compound  case  method  remark  result
reaction RhCl(PF3)2* + Al* → Rh(PF3)2* + AlCl* on Rh(211) precovered with 5.6 Al per nm²  supercell area of 1.78 nm²  harmonic transition-state theory on rev-vdW-DF2  this method missed its lab check on clean surfaces' barriers; an adsorbed state may be short-lived; it may split as it lands; may be too fast, as any rise to the separated fragments isn't counted  log₁₀(k1/s⁻¹), forward step, per site with θ = 1 for each adsorbed reactant, T = 200 °C 12.7; log₁₀(k1/s⁻¹), forward step, per site with θ = 1 for each adsorbed reactant, T = 300 °C 12.7; log₁₀(k1/s⁻¹), forward step, per site with θ = 1 for each adsorbed reactant, T = 400 °C 12.7
reaction Ir(cod)(Cp)* → Ir(cyclo[CCHCHCHCH])(cod)* + H* on Ir(100)  cod: 1,5-cyclooctadiene  harmonic transition-state theory on RPBE//rev-vdW-DF2  -  log10(kf/s⁻¹) at 200 °C 8.9; log10(kf/s⁻¹) at 300 °C 9.5; log10(kf/s⁻¹) at 400 °C 9.9; log10 of the reactive sticking probability at 300 °C -7.7